Task: estimate the LAK on r2SCAN geometries result for a Zn atom (bonded to 4 O; 2.48 Å from the defect) at interstitial H (charge +1; as a hydroxyl; nearest metals Ga at 2.4 Å, Zn at 2.5 Å, In at 2.7 Å, Ga at 2.8 Å and In at 3.1 Å) in glassy InGaZnO$_{4}$ (remark: such values missed their lab check; a learned potential made the glass).
Answer: quadrupole coupling C_Q of ⁶⁷Zn 19.2 MHz